First-principles data

gas-phase reaction MoH2Cp2 + Si(CH3)(OSiH3)3 → MoH2(CH3)Cp + Si(OSiH3)3(cyclo[CHCHCHCHCH]), second reactant: a molecular model of a methyl; surface modeled: a low-k organosilicate
functional: ωB97X-D3(BJ)
TS entropy at 298 K and 1 bar relative to separated reactants (singlet pathway, step 1 of 2): -208.7 J/(mol K)
zero-point energy contribution to the transition-state enthalpy relative to the separated reactants (singlet pathway, step 1 of 2): 5.9 kJ/mol

gas-phase dissociative ionization e⁻ + Pt(CO)3(PMe3) → Pt(CO)2(PMe3)⁺ + CO + 2 e⁻
functional: ωB97M-V//ωB97X-D3(BJ)
remark: not checked against measurements
thermodynamic threshold energy at 0 K: 7.64 eV

Ruddlesden-Popper Sr4Zr3O10, (001) film at 0% biaxial strain, space group P21/c, the ideal Ruddlesden-Popper cell's axes a ≤ b
functional: DFT-LDA
remark: the same calculation in PBEsol on the r2SCAN+rVV10 structure missed its lab check; the Ruddlesden-Popper cell can't hold tilts that may lower it
clamped-ion permittivity ε$_{∞}$,a: 4.46
electronic dielectric constant ε$_{∞}$ along b: 4.46
high-frequency dielectric constant along c: 4.41

a-In–Ga–Zn–O with cation ratio In:Ga:Zn = 10:1:1, In atom (bonded to 6 O; 3.38 Å from the defect) at an O vacancy holding one H (charge -1; as H on metal; the missing O was bonded to 4 In; nearest metals In at 2.0 Å, In at 2.4 Å, Zn at 2.6 Å, In at 2.8 Å and In at 2.8 Å)
functional: LAK on r²SCAN geometries
remark: such values missed their lab check, which had only other elements; a learned potential made the glass; it may ionize in a larger cell; metals trap two of the electrons, and in HSE06 such forms are almost never as stable as charge +1; includes a lasting rearrangement of the glass
C_Q(¹¹⁵In): -251 MHz

the reaction HfCl* → Hf* + Cl* on Hf/N-terminated HfN(100)
functional: harmonic transition-state theory on RPBE//rev-vdW-DF2
log10(k$_{f}$/s⁻¹) at 200 °C: 4.1
log10(k$_{f}$/s⁻¹) at 300 °C: 5.6
log10(k$_{f}$/s⁻¹) at 400 °C: 6.6
lg(k$_{rev}$/s⁻¹) at 300 °C, site-normalised, unit coverages: 9.3

the reaction HCHO* → HCO* + H* on Rh(111) precovered with 1.9 (MeCp) per nm², 1.57 nm² cell
functional: harmonic transition-state theory on rev-vdW-DF2
remark: this method missed its lab check on clean surfaces' barriers
log10(k$_{f}$/s⁻¹) at 200 °C: 13.0
log10(k$_{f}$/s⁻¹) at 300 °C: 13.1
log10(k$_{f}$/s⁻¹) at 400 °C: 13.1
lg(k$_{rev}$/s⁻¹) at 300 °C, site-normalised, unit coverages: 6.7

the aqueous conversion of [CuI2(H2O)3] (square pyramidal, doublet) to [CuI2(H2O)2] (square planar, doublet), balanced by liquid water
functional: r²SCAN-D4/SMD//B3LYP-D4 with no outer waters
remark: not checked against measurements
standard ΔG at 25 °C: 2.5 kJ/mol

beta-Ga2O3 [C2/m], Be on Ga's site next to C on O's site, in its lowest form at each charge
functional: r²SCAN
remark: its two charges lie on unlike sites or axes; not checked against measurements
(+3/+1) thermodynamic transition level above the valence band edge: 1.99 eV
pressure dependence of the (+3/+1) level above E$_{V}$, d(E$_{T}$ − E$_{V}$)/dP: -3 meV/GPa
pressure coefficient of E$_{C}$ − ε(+3/+1): 48 meV/GPa

H interstitial in amorphous In-Hf-Zn-O (In:Hf:Zn = 3:1:2), average over samples
functional: DD-PBE0
remark: a learned potential made the glass; the activation energy is too high, to judge by measurements on In-Ga-Zn oxides
E$_{m}$ (long-range, from the deepest site), q = +1: 1.31 eV

cubic O$_{3}$Sc$_{2}$ [Ia-3], vanadium-for-Sc substitution, at the 24d position, 6 × O at ⟨d⟩ = 2.12 Å, all Δμ = 0 relative to the elements
functional: HSE
remark: a hybrid suits this metal reservoir poorly; not checked against measurements
defect formation energy at mid-gap: 2.56 eV
stable charge state q at midgap E$_{F}$: 0.00 e
energy of formation for net charge +2 with the electron chemical potential at the VBM: -1.71 eV
energy of formation for net charge +1 with the electron chemical potential at the VBM: -0.04 eV
energy of formation for net charge 0 with the electron chemical potential at the VBM: 2.56 eV
energy of formation for net charge -1 with the electron chemical potential at the VBM: 7.06 eV

SiO$_{2}$/4H-SiC structure (polar faces) after nitridation, O atom (bonded to 2 Si at 1.58 to 1.69 Å with an angle of 145°; 2.2 Å from the defect's centre; 0.9 Å into the amorphous SiO2 from the interface at the C face (000-1) of 4H-SiC) at interstitial H (charge -1; 0.2 Å into the amorphous SiO2 from the interface at the C face (000-1) of 4H-SiC) in a stack
functional: r²SCAN ΔSCF on HSE06 geometries
remark: atoms' shifts narrowly missed their lab check; one small model of the interface; atoms move off their sites
E$_{B}$(O 1s, with defect) − E$_{B}$(O 1s, same atom without defect): -1.51 eV

a-In–Ga–Zn–O with cation ratio In:Ga:Zn = 1:4:1, O atom (neighbours Ga at 1.87 Å (which has 4 O), Zn at 1.92 Å (4 O), In at 2.21 Å (6 O)), quenched structure 1, no defects, broadening of 1 eV, energy axis shifted so the ZnO peak matches experiment
functional: r²SCAN with a full core hole
remark: such values missed their lab check; a learned potential made the glass
O K-edge XANES onset energy at σ = 0.25 Mb: 531.90 eV
center of gravity of the O K-edge absorption from 528 to 548 eV: 538.40 eV
O K-edge XAS peak position (1st of 3 peaks): 534.0 eV
O K-edge NEXAFS peak energy (2nd peak out of 3): 537.2 eV
O K-edge XANES peak position (peak 3 of 3): 543.2 eV

monoclinic ZrO2 [P21/c], Ge on Zr's site next to N on O's site, charge 0, spin 1/2, on the O site with 3 Zr at a mean 2.09 Å, about C1 symmetry, nucleus: Zr with 6 O at 2.03 to 2.27 Å and 1 N at 2.28 Å, 2.28 Å from the atom with the most spin
functional: PBEsol on HSE06 geometries
remark: this charge is never the stable one; the isotropic part is numerically unsure by about 3 MHz; the isotropic part lacks core polarization
⁹¹Zr isotropic hyperfine coupling constant: 12.3 MHz

a-In–Ga–Zn–O with cation ratio In:Ga:Zn = 2:3:1, O atom (bonded to 1 Ga and 2 Zn; 3.01 Å from the defect) at interstitial H (charge +1; as a hydroxyl; nearest metals Ga at 2.6 Å, Zn at 2.6 Å, In at 2.7 Å, In at 2.7 Å and In at 2.7 Å)
functional: HSE06 on r²SCAN geometries
remark: such values missed their lab check; a learned potential made the glass; the structure isn't a minimum in HSE06; includes a lasting rearrangement of the glass
NQCC C_Q for ¹⁷O: 3.81 MHz

GaAlAs$_{2}$ (P-4m2) doped with beryllium to 3.4×10²⁰ cm⁻³ (3.12% of the aluminum sites), non-SOC calculation, ordered alloy host at its undoped r2SCAN lattice constants, periodic neutral impurity array
functional: TASK on r²SCAN geometries
remark: not checked against measurements
change in VBM energy due to doping, with the host atom cores as reference: 0.055 eV
spectral weight retained by the valence band edge: 98 %
Be character of the VBM: 0.5 %
CBM energy of the doped crystal relative to the pristine CBM, after alignment at the host cores: 0.030 eV
spectral weight retained by the conduction band edge: 100 %
Be character of the CBM: 0.1 %

R3m-phase InGaZnO$_{4}$ doped on the Zn site at Ti/(Ti + Zn) = 25 at.% (3.1×10²¹ Ti atoms/cm³), gallium and zinc occupying different crystal layers, neutral dopant superlattice, r2SCAN cell parameters of the undoped host, site symmetry m (C$_{s}$), SOC excluded
functional: r²SCAN
remark: not checked against measurements; another form is close in energy, and other methods may prefer it
electron Fermi energy referenced to the conduction band edge: 1.909 eV